- (110) CuLaRuY surface in No. 216, 9.8 Å slab: vdW-DF3-opt1 (remark: doubtful) D(E) averaged from about 0.2 eV below to about 0.2 eV above EF 0.694 states/eV per atom
- (100) CFe2Si2Zr2 surface in No. 12, 7.9 Å slab: PBEsol magnetic moment 0.25 Bohr magnetons per atom
- (10-10) Cl6HgMnRb2 surface in No. 148, 8.4 Å slab: PBEsol (remark: not the ground state) largest local magnetic moment (spin contribution) 4.268 μ_B
- AlAsGaP in No. 25, Hg_Al, 1-in-8 replacement: HSE06 (remark: doubtful: it includes the strain energy of another functional's geometry) ΔE_sub 2.66 eV
- B6Y in No. 221, Cl_B, 1-in-24 replacement: PBEsol (remark: doubtful) ΔE_sub 3.81 eV
- Au6RhZr2 in No. 12: vdW-DF2 (remark: doubtful: it includes the strain energy of another functional's geometry) formation energy -0.27 eV/atom
- SrMg6In2 in P4/mmm: PBEsol volume per atom 25.4 A^3/atom
- C2Hf2N5Ti5 in No. 2, neutral Va_N (next to 3 Hf and 3 Ti), 28-site supercell, all Δμ = 0 relative to the elemental phases: LDA (remark: doubtful: it includes the strain energy of another functional's geometry) E_f 3.59 eV
- MoS2Te2W, neutral Va_W in a sheet, 36-atom simulation cell: PBEsol (remark: doubtful) E_vac − E_VBM 4.31 eV
- Sr2Rh in Fm-3m, (110) surface, 10.2 Å film: optB88-vdW D(E) averaged from about 0.2 eV below to about 0.2 eV above EF 0.774 states/eV per atom
- (11-20) AlCdSbSe surface in No. 160, 19.5 Å slab: HSE12s E_vac − E_CBM 3.87 eV
- Bi2Pd9Pt in No. 123, Ni_Pd (site 2 of 4), 1-in-18 replacement: PBEsol D(E) averaged from about 0.4 eV below to about 0.4 eV above EF 1.034 states/eV per atom
- CoI4Rb2 in No. 11, neutral Co_i, 28-atom simulation cell: WC M_tot per cell 13 μ_B, largest local magnetic moment (spin contribution) 2.270 μ_B
- PdSnS4 in P2/m, sheet, 1 layer: HSE06+D3 cleaving energy 0.26 J m-2
- CoPd4 in No. 12: HSE06 spin polarisation in the vicinity of the Fermi level -54.35 %, largest local magnetic moment (spin contribution) 2.447 μ_B
- ZnGeO3 in Pnma, P substituting for O (4-fold site), 1 in 24: HISS calculated widest gap in the density of states around EF 2.460 eV, calculated energy gap between occupied and unoccupied states 2.460 eV, M_tot per cell 1 μ_B, largest local magnetic moment (spin contribution) 0.390 μ_B